Task: estimate the HSE06 hybrid DFT result for the vacancy-aluminum pair (v<sub>Ga</sub>–Al<sub>Zn</sub>) in ZnGaInO<sub>4</sub> in P2/m, No. 10 (cation-ordered structure, total magnetic moment 1 μB for q = -1 and 0 μB for q = -2) (remark: one charge is never the lowest (negative U); the same atoms are lower as another defect).
Answer: mass-weighted displacement ΔQ between the charge states (-1/-2) 3.14 amu^½ Å and largest displacement of an atom between the charge states (-1/-2) 0.19 Å

Task: estimate the BEEF-vdW on rev-vdW-DF2 geometries result for an ordered monolayer of the amine C12H27N (R-NH2 → RNH2*, R = dodecyl) on bare Al(111) (4.15 molecules per nm², 2 per cell) (remark: not checked against measurements; a thicker slab binds a little more weakly).
Answer: reaction energy per molecule (from the uncoated surface and the gas, negative if favourable) -0.96 eV

Task: estimate the r2SCAN meta-GGA result for the tellurium-boron pair (Te<sub>As</sub>–B<sub>Ga</sub>) in GaAs (charge +1, C3v symmetry, atom: the defect's B, with 3 As and 1 Te as neighbours).
Answer: on-site force constant (stiffest axis, with all other atoms held) 10.3 eV/Å², on-site force constant (middle axis, with all other atoms held) 10.3 eV/Å² and on-site force constant (softest axis, with all other atoms held) 6.87 eV/Å²

Task: estimate the r²SCAN+rVV10 result for monoclinic (P21/c) Hf0.25Zr0.75O2 with Mg on 6.25% of the cation sites and compensating vacancies on 3.12% of the O sites (stress-free, one quasi-random Zr23Hf7Mg2O62 cell) (remark: not checked against measurements).
Answer: shortest edge of the pseudocubic cell 5.133 Å, middle edge of the pseudocubic cell 5.174 Å and longest edge of the pseudocubic cell 5.300 Å

Q: What does HSE06 hybrid DFT give for Fe on Zn's site in wurtzite ZnO in P63mc (net spin 5 μB at charge +1 and 4 μB at charge 0) (remark: from an extrapolated curve; such values missed their lab check)?
A: The relaxation energy (charge 0, from the geometry of charge +1) is 0.90 eV and the Huang Rhys factor (charge 0, from the geometry of charge +1) is 16.

Task: estimate the HSE06 hybrid DFT result for a gold atom occupying an arsenic lattice site (Au<sub>As</sub>) in monoclinic As<sub>2</sub>Se<sub>3</sub> in P2<sub>1</sub>/c, No. 14 (4e Wyckoff site, 3 Se neighbours, mean distance 2.43 Å) (remark: a lower state may be missing).
Answer: emission width at 300 K (electron capture at charge 0) 0.27 eV

Task: estimate the binary-encounter-Bethe (BEB) theory on G0W0 levels//ωB97X-D3(BJ) result for gaseous MnO3Cl (name: chlorotrioxomanganese) (remark: not checked against measurements).
Answer: total electron-impact ionization cross section at 200 eV 9.12 Å², total electron-impact ionization cross section at 500 eV 5.79 Å² and total electron-impact ionization cross section at 1000 eV 3.63 Å²

Q: What does RPBE give for Ge_2O≡Ge dangling bond near the Ge(001)/GeO<sub>2</sub> interface (0.9 Å into the Ge from interface 1, total charge 0, reaction: among the atoms of Ge-Cl + H2O, a step that breaks Ge-Cl and O-H and forms Ge-O, Ge-Cl, Ge-O and O-H) (remark: one path at one site in one model; a more direct path may be much lower; may include a change elsewhere in the stack; more than one step, with one saddle converged; not checked against measurements)?
A: The forward barrier is 0.68 eV and the reverse barrier is 0.87 eV.

Q: What does r²SCAN ΔSCF on r²SCAN+rVV10 geometries give for an O atom (in C4H13N2O3Si; bonded to H and O; accepting an H bond from O, donating an H bond to O) of the adsorbed product of the step O-SiH(NMe2)2* + O3 → O-Si(NMe2)2(OOOH)* (earlier: SiH(NMe2)3 binds at O-H and loses NMe2 as HNMe2) on silanol-terminated SiO<sub>2</sub> (α-cristobalite, (101) face) with 4.9 single ≡Si–OH sites per nm² (surface coverage 0.61 nm⁻²) (remark: not checked against measurements; the product may have lower forms)?
A: The initial-state part of the O 1s shift (relative to O bonded to O in gaseous O3) is -0.56 eV.

Task: estimate the rev-vdW-DF2 result for SiCl3OC(CH3)(CHC(CH3)(O)) adsorbed on Sc/Si-terminated ScSi(010) (axes c < a < b) (remark: a lower, chelated state may have been missed).
Answer: shortest bond from adsorbate O to surface Sc 2.05 Å, shortest bond from adsorbate C to surface Sc 2.45 Å, shortest bond from adsorbate Cl to surface Sc 2.75 Å, longest C-C bond length within the adsorbate 1.52 Å, longest C-O bond length within the adsorbate 1.50 Å and O-Si bond length within the adsorbate 1.59 Å

Q: What does r2SCAN meta-GGA give for an O atom (bonded to 3 In and 1 Zn; 2.97 Å from the defect) at an O vacancy (charge 0; the missing O was bonded to 2 In, 1 Ga and 1 Zn; nearest metals Ga at 1.5 Å, In at 2.1 Å, In at 2.6 Å, Zn at 2.9 Å and Zn at 3.0 Å) in In-Ga-Zn oxide (amorphous, 3:2:1 metal atomic ratio) (remark: not checked against measurements; a learned potential made the glass; with the core hole its sign may differ)?
A: The initial-state O 1s binding-energy shift (relative to its element's mean in the defect-free film) is -0.26 eV and the initial-state O 1s binding-energy shift (relative to the same atom without the defect) is 0.20 eV.

Task: estimate the PBEsol + non-self-consistent spin-orbit coupling on rescaled r²SCAN geometries result for a free-standing 1.08 nm thick (0001) film of Os in P63/mmc (5 atomic layers, with 7.7 N atoms/nm² adsorbed in an ordered layer on the top face, 300 K, current along [1-100]) (remark: not checked against measurements).
Answer: ballistic conductance per width (Fermi level shifted by -0.2 eV) 14.7 G₀/nm, ballistic conductance per width (Fermi level shifted by -0.1 eV) 15.4 G₀/nm, ballistic conductance per width (Fermi level shifted by +0.1 eV) 16.5 G₀/nm and ballistic conductance per width (Fermi level shifted by +0.2 eV) 16.2 G₀/nm

Task: estimate the binary-encounter-Bethe (BEB) theory on G0W0 levels//ωB97X-D3(BJ) result for gaseous SiH2(iBu) (name: dihydrido(isobutyl)silicon) (remark: this method missed its lab check).
Answer: peak total electron-impact ionization cross section 16.3 Å²

Q: What does r2SCAN meta-GGA give for an In atom (bonded to 5 O at 2.09 to 2.15 Å) in amorphous In-Zn mixed oxide with a molar In-to-Zn ratio of 1:3 (defect-free, melt-quenched sample 7) (remark: such values missed their lab check, which had only other elements; a learned potential made the glass)?
A: The quadrupole coupling C_Q of ¹¹⁵In is 192 MHz and the field-gradient asymmetry η is 0.15.

Task: estimate the ωB97X-D3(BJ) result for the exchange reaction WOF<sub>4</sub>(g) + Al(CH<sub>3</sub>)<sub>2</sub>Cl(g) → WOClF<sub>3</sub>(g) + Al(CH<sub>3</sub>)<sub>2</sub>F(g).
Answer: W-F distance (reacting bond in the first reactant) 1.85 Å, W-F Mayer bond order (reacting bond in the first reactant) 1.02, Hirshfeld charge on the W in the first reactant 1.01 e, Al-Cl distance (reacting bond in the second reactant) 2.11 Å, Al-Cl Mayer bond order (reacting bond in the second reactant) 1.14 and Hirshfeld charge on the Al in the second reactant 0.58 e

Q: What does HSE06 on r²SCAN geometries give for an In atom (bonded to 5 O; 3.81 Å from the defect) at an O vacancy (charge +2; the missing O was bonded to 3 In and 1 Zn; nearest metals In at 2.2 Å, In at 2.3 Å, Zn at 2.7 Å, In at 2.7 Å and In at 3.4 Å) in amorphous In-Zn mixed oxide with a molar In-to-Zn ratio of 5:1 (remark: such values missed their lab check, which had only other elements; a learned potential made the glass; the sign means little, as η is near 1)?
A: The quadrupole coupling C_Q of ¹¹⁵In is 186 MHz.

Q: What does HSE06 ΔSCF on r²SCAN+rVV10 geometries give for an O atom (in C2F3O2; bonded to C, and to In of the surface; one of 2 alike) of the adsorbed product of the step OH* + CF3COOH → O2CCF3* + H2O on hydroxylated bixbyite In<sub>2</sub>O<sub>3</sub>(111) substrate with 3.4 × 10¹⁴ bridging OH groups/cm² (surface coverage 0.56 nm⁻²) (remark: not checked against measurements; the product may have lower forms)?
A: The core-level O 1s binding-energy shift (relative to O bonded to C in gaseous CF3COOH) is -2.82 eV.

Task: estimate the HSE06 hybrid DFT result for Al on Si's site next to O on N's site in Si2N2O in Cmc21 (in its lowest form at each charge) (remark: the supercell may bias an open shell's anisotropy; not checked against measurements).
Answer: slope of the formation energy with tensile biaxial strain in the (001) plane (charge +1, Fermi level at the valence band top) -20 meV/% and slope of the formation energy with tensile strain under uniaxial stress along [100] (charge +1, Fermi level at the valence band top) -23 meV/%

Task: estimate the DD-RSH-CAM result for a bismuth atom occupying a scandium lattice site (Bi<sub>Sc</sub>) in ordered Sc<sub>0.125</sub>Al<sub>0.875</sub>N in Cm, No. 8 (ordered alloy).
Answer: highest stable charge 2 e and lowest stable charge -2 e

Task: estimate the HISS result for interstitial O near the interface of amorphous Al2O3 on amorphous InGa3Zn2O8 (0.8 Å into the amorphous InGa3Zn2O8 from interface 1, bonded to 1 O + 1 Zn at charge +1, bonded to 1 Al + 1 Ga + 1 Zn at charge -2) (remark: one site in one model; includes a wider rearrangement of the stack; the defect moves or rebonds away from this site; its depth differs with its charge; the same calculation in HSE06 missed its lab check).
Answer: effective correlation energy U (charge 0) 0.82 eV

Task: estimate the optB86b-vdW on r²SCAN geometries result for gallium interstitial migration in Ta<sub>5</sub>N<sub>6</sub> in P6<sub>3</sub>/mcm, No. 193 (remark: not checked against measurements; may be a little too low, as the path may rely on the cell's periodic images).
Answer: migration barrier (within the (001) plane) 3.84 eV, upper bound on the migration barrier (in all three dimensions) 5.99 eV and solution energy at the highest saddle (against bulk Ga) 6.84 eV

Task: estimate the r2SCAN meta-GGA result for N on O's site next to N on O's site in α-quartz GeO2 in P3121 (charge 0, atom: N with 1 N at 1.50 Å and 2 Ge at 1.85 to 1.86 Å, part of the defect).
Answer: Bader charge of N (ground state) -1.05 e

Q: What does r2SCAN meta-GGA give for a Zn atom (bonded to 5 O; 3.39 Å from the defect) at an O vacancy holding one H (charge +1; as H on metal; the missing O was bonded to 1 In and 2 Zn; nearest metals Zn at 1.8 Å, In at 2.0 Å, Zn at 2.6 Å, Zn at 3.4 Å and Zn at 3.4 Å) in amorphous In-Ga-Zn oxide (In:Ga:Zn = 2:1:3) (remark: such values missed their lab check; a learned potential made the glass)?
A: The quadrupole coupling C_Q of ⁶⁷Zn is 11.1 MHz and the field-gradient asymmetry η is 0.88.

Q: What does DD-r²SCAN give for Fe migration by the interstitial mechanism in HfSiO4 in I41/amd (path: the lowest for long-range travel along one line, charge 0) (remark: not checked against measurements)?
A: The migration barrier is 0.35 eV and the migration volume (positive if pressure raises the barrier) is 2.1 Å³.

Q: What does LC-ωPBE-D3(BJ)/SMD//B3LYP-D4 give for silicon native-oxide cluster Si(OSiH<sub>3</sub>)<sub>2</sub>(SiH<sub>3</sub>)-H: hydrolytic Si-H cleavage by water assisted by NH<sub>3</sub> in aqueous solution (associative attack at 1 molar etchant, with 3 more water molecules included explicitly) (remark: this method missed its lab check)?
A: The Gibbs energy barrier at 25 °C (largest rise from the reactants or any minimum reached first) is 63.1 kJ/mol and the log10 of the Eyring rate per bond in s⁻¹ (25 °C, 1 mol/L of etchant) is 1.7.

Task: estimate the r²SCAN+rVV10 result for a gain peak (mostly the rock of CH3 bonded to O) in the infrared difference spectrum (after less before, reacting groups only, field normal to the surface, 20 cm-1 line width) of the step O-H* + SiPh(OMe)3 → O-SiPh(OMe)2* + MeOH on (0001)-oriented α-Al<sub>2</sub>O<sub>3</sub> with a hydroxylated surface (15.3 bridging OH sites/nm²) (simulation cell of 1.4 nm²) (remark: not checked against measurements; the product may have lower forms).
Answer: infrared intensity gained (per cell, as that of one line of the same height) 11 km/mol

Task: estimate the optB88-vdW//rev-vdW-DF2 result for the reaction Cu(hfac)(cod)(g) + 2 Al(CH3CH(CH2)CH3)3(g) → CuAl2(s) + cod(g) + 3/5 CF2CCHCCF(g) + 11/10 CH3CH(CH3)CH3(g) + 49/10 CH3C(CH2)CH3(g) + 2 CO(g) + 21/5 HF(g) (cod: 1,5-cyclooctadiene, hfac: hexafluoroacetylacetonate) (remark: this method missed its lab check, putting depositions too far uphill).
Answer: electronic reaction energy 5.76 eV, reaction free energy with each gas at 1 bar (200 °C) -3.14 eV, reaction free energy with each gas at 1 bar (300 °C) -4.85 eV and reaction free energy with each gas at 1 bar (400 °C) -6.55 eV

Task: estimate the r2SCAN meta-GGA result for a free-standing (11-20) nanofilm (thickness 0.43 nm) of IrAl<sub>3</sub> in P6<sub>3</sub>/mmc, No. 194 (2 atomic layers thick, [0001] transport direction, T = 300 K) (remark: not checked against measurements).
Answer: ballistic conductance per width (Fermi level shifted by -0.2 eV) 2.85 G₀/nm, ballistic conductance per width (Fermi level shifted by -0.1 eV) 2.76 G₀/nm, ballistic conductance per width (Fermi level shifted by +0.1 eV) 3.74 G₀/nm and ballistic conductance per width (Fermi level shifted by +0.2 eV) 3.65 G₀/nm

Q: What does rev-vdW-DF2 give for the band of the Si-N stretch of NH2 bonded to Si (mixed with the motion of the slab's own bonds; 2 modes per cell) at the reacting site after the step N-H* + RuCp2 → N-Ru(C5H5)* + CpH on β-Si3N4(0001) with 6.0 NH2 and 6.0 NH per nm² (1.5 nm² cell) (remark: such values missed their lab check in r2SCAN+rVV10; the product may have lower forms)?
A: The harmonic wavenumber (intensity-weighted mean) is 837 cm-1.

Q: What does r²SCAN on r²SCAN+rVV10 geometries give for intact adsorbed InCl3 on bare TiN (100) substrate (surface coverage 0.86 nm⁻²) (remark: partly dissociated, with a bond stretched by over 18%)?
A: The work function with the adsorbate is 4.07 eV.

Q: What does HSE06 hybrid DFT give for interstitial Pt in 4H-SiC in P63mc (4H polytype, charge -1, spin 1/2, about C1 symmetry)?
A: The net spin on all the C atoms is 0.39 electrons, the net spin on all the Pt atoms is 0.00 electrons and the net spin on all the Si atoms is 0.61 electrons.

Q: What does transition-state theory with Eckart tunneling on ωB97M-V//ωB97X-D3(BJ) give for the gas-phase protolysis SnCl2 + HBr → SnBrCl + HCl (remark: this method missed its lab check on rates; overstated, as the saddle lies below the reactants)?
A: The log10 of the rate constant in cm³ molecule⁻¹ s⁻¹ (100 °C, high-pressure limit) is -12.1, the log10 of the rate constant in cm³ molecule⁻¹ s⁻¹ (200 °C, high-pressure limit) is -12.3, the log10 of the rate constant in cm³ molecule⁻¹ s⁻¹ (300 °C, high-pressure limit) is -12.4 and the log10 of the rate constant in cm³ molecule⁻¹ s⁻¹ (400 °C, high-pressure limit) is -12.4.